Calculated properties

Task: estimate the r2SCAN with HSE06 band edges result for N substituting for O in alpha-CaSiO3 (C2/c, no. 15) (site 8f at 0.11 0.33 0.12) (remark: further charges may be stable).
Answer: PL band width W(300 K) for electron capture by the 0 state 0.81 eV